NbV2 [Fd-3m], neutral Nb-on-V antisite, 24-atom cell, Nb-rich / rev-vdW-DF2 (remark: doubtful: it includes the strain energy of another functional's geometry) / formation energy: 0.36 eV